Calculated properties

1. MgLaCuZn (F-43m), neutral Zn-on-Mg antisite, 32-atom cell: GGA-PBEsol density of states within about 0.4 eV of the Fermi energy 0.539 states/eV per atom